Simulation summary

DFT (PBEsol) run on monoclinic indium gallium aluminum phosphide InGa3AlP5 in Cm, (010)-oriented surface, 7.8 Å thick finished: surface energy = 0.8 J/m2